formula, symmetry, case, functional, result
WMn2Si (110) surface, #225, d_slab = 8.1 Å, HSE06, density of states within about 0.2 eV of the Fermi level 0.242 states/eV per atom; spin polarisation near the Fermi level 2.79 %; largest spin moment on one atom 3.233 μB
HfAuAg (110) surface, #123, d_slab = 5.0 Å, r2SCAN+SOC, density of states within about 0.2 eV of the Fermi level 0.515 states/eV per atom